Q: What does DFT-r2SCAN give for Pd2Y3Ge4 (space group C2/m)?
A: The interband ε2 (3 eV) is 11 and the interband ε2 (5 eV) is 9.2.

Task: estimate the DFT-r2SCAN result for NbAlO4 (space group C2/m).
Answer: bulk over shear modulus 2.61, longitudinal sound speed 8.21 km/s, transverse sound speed 4.13 km/s, mean sound speed 4.63 km/s, Debye temperature 607 K and minimum lattice thermal conductivity 1.8 W/(m K)